Q: What does r2SCAN give for Ti3Ru4Sn in Pmmm?
A: The reflectivity (450 nm) is 57 %, the reflectivity (550 nm) is 58 %, the reflectivity (633 nm) is 57 % and the reflectivity (650 nm) is 57 %.

Q: What does r2SCAN give for Zr<sub>4</sub>Zn<sub>3</sub> in No. 139?
A: The absorptive part of the interband relative permittivity at 3 eV is 18 and the absorptive part of the interband relative permittivity at 5 eV is 8.4.